We ran r²SCAN on Tl5Br3I2 (C2/m) and found that its me* is 0.30 m0. When MgBeSn₂P₄ (I4̄) is calculated with LDA, the me* is 0.24 m0.